[PBE] rhombohedral Na4HgBi2 intermetallic (space group R-3m, #166): energy relative to the most stable decomposition products = 29 meV atom⁻¹, DOS(EF) = 0.011 per eV per atom
[r²SCAN+rVV10] K2Ni4GeP3 (space group Pm): energy relative to the most stable decomposition products = 18 meV atom⁻¹, DOS(EF) = 0.28 per eV per atom